First-principles data

rev-vdW-DF2 run on bare Ir(111), band of the symmetric N-C stretch of CH3 bonded to N (one mode per cell) at the reacting site after the step SiMe3* → SiMe2* + Me* (earlier: SiMe3(NMe2) dissociates at its bond to NMe2), 1.0 nm² cell (remark: such values missed their lab check in r2SCAN+rVV10; the product may have lower forms) finished: harmonic wavenumber = 891 cm^-1